Simulation summary

With HSE06+D3, we obtain for Sc₂Te₂ClBr (space group Cm) a V/N of 34.9 Å³ per atom.

With DFT-PBEsol, we obtain for Al₃N₂As (space group I-4m2) ((001)-plane biaxial strain: -0.75%) a lowest zone-center optical phonon frequency (negative if imaginary) of 128.9 cm-1.

With TASK, we obtain for C₂₀H₁₄S₂ (space group P2₁/c) (at 1 GPa) a conduction-band effective mass of 2.85 m0.

With GW (G0W0 from PBE), we obtain for CaTiPb₂O₆ (space group P4mm) ((001)-plane biaxial strain: +1.5%) a calculated band gap of 1.40 eV.

Calculations on RbGaHf2O6 (space group P4/mmm) with MACE-MPA-0+D3(BJ) (machine-learned potential) yield a V/N of 14.6 Å³ per atom.

With DFT-r2SCAN, we obtain for Re2SSeTe2 (space group P3m1) an electronic DOS in a window of about ±0.2 eV centered on the Fermi energy of 0.858 states/eV per atom.

With MS-PBEl, we obtain for HfTaSe4 (space group P-3m1) (+1.5% biaxial strain in the (0001) plane, other dimensions held) an electronic DOS in a window of about ±0.2 eV centered on the Fermi energy of 0.407 states/eV per atom.

With DFT-PBEsol, we obtain for Ti2MnFeNi2Al2 (space group P-4m2) a magnetic moment of 0.07 μ_B/atom.

With AM05, we obtain for Sc₄PtAg₃ (space group P4/mmm) a calculated band gap of 0.00 eV.

Calculations on ScSbSe3 (space group P21/m) (+1.6% biaxial strain in the (001) plane) with HSE06+D3 yield a V/N of 27.0 Å³ per atom.

Calculations on MnRh2In4 (space group P4/mmm) with BLYP (remark: doubtful: it includes the strain energy of another functional's geometry) yield a formation enthalpy of -0.12 eV per atom.

Calculations on ZrCuAl (space group Imma) with PET-MAD-S 1.6 (machine-learned potential) yield a V/N of 16.1 Å³ per atom.

Calculations on Ni₅GaSe₂ (space group I4/mmm) ((001)-plane biaxial strain: -3%) with DFT-r2SCAN yield an electronic DOS in a window of about ±0.2 eV centered on the Fermi energy of 0.452 states/eV per atom.

With DFT-r2SCAN, we obtain for CsRbBr₂Cl₄ (space group R-3m) (remark: doubtful) a directionally averaged hole effective mass (harmonic mean) of 2.196 m0.

Calculations on NaInSnTe₄ (space group I-4) with DFT-r2SCAN yield a V/N of 38.9 Å³ per atom.

With DFT-r2SCAN, we obtain for MnAl₃ (space group P4₂/mnm) an electronic DOS in a window of about ±0.4 eV centered on the Fermi energy of 0.197 states/eV per atom, a degree of spin polarisation around E_F of 34.68 % and a maximum local spin moment of 1.146 μ_B.

Calculations on Sc₂InSbO₆ (space group R3) with DFT-r2SCAN yield a conduction-band effective mass of 1.81 m0.

With r²SCAN+rVV10, we obtain for rhombohedral graphite (C) (space group R-3m) (+1% [0001] uniaxial strain) a reflectance at 589 nm of 27.12 %, a n at 589 nm of 2.518, a k (589 nm) of 1.202, a n at 193 nm of 0.840 and a k (193 nm) of 0.622. When unstrained C (4-coordinated C) is measured, the refractive index is 2.42 (at 589 nm).

With DFT-r2SCAN, we obtain for Sc₂N (space group P6₃mc) an electronic DOS in a window of about ±0.2 eV centered on the Fermi energy of 0.698 states/eV per atom.

Calculations on ordered Si₀.₅Ge₀.₄Sn₀.₁ (space group Imm2) (+2.4% [001] uniaxial strain) with DFT-HSE06 yield a calculated minimum direct band gap of 0.772 eV, an E(ε) − E(0) of 4.499 meV per atom and a σ (uniaxial, tension positive) of 2.785 GPa.

With DFT-r2SCAN, we obtain for W₂Co₃Cu (space group R-3m) (at the lattice parameters of Nb₂Co₃Cu) a calculated band gap of 0.00 eV.

Calculations on Cu2GaAlS4 (space group I-4) (+3% uniaxial strain along [110]) with DFT-HSE06 yield a calculated band gap of 2.59 eV.

With DFT-r2SCAN, we obtain for HfGaB4 (space group Immm) (on the lattice of AlGaB4) an electronic DOS in a window of about ±0.2 eV centered on the Fermi energy of 0.172 states/eV per atom.

Calculations on Ba2BiSb3S8 (space group Cm) with rev-vdW-DF2 yield a directionally averaged hole effective mass (harmonic mean) of 1.027 m0.